Calculated properties

MgZnO2 (Pmc21) with Ce on 3.12% of the Zn sites (6.6×10²⁰ cm⁻³), ordered alloy, periodic array of neutral dopants, at the undoped r2SCAN lattice, no spin-orbit coupling; LAK on r²SCAN geometries (remark: not checked against measurements); mean energy of the third-lowest majority-spin Ce f level in the conduction band (above the valence band edge) 5.35 eV; bottom of the third-lowest majority-spin Ce f level in the conduction band (above the valence band edge) 5.16 eV; top of the third-lowest majority-spin Ce f level in the conduction band (above the valence band edge) 5.52 eV; filling of the third-lowest majority-spin Ce f level in the conduction band 0.0 %; share on Ce of the third-lowest majority-spin Ce f level in the conduction band 84 %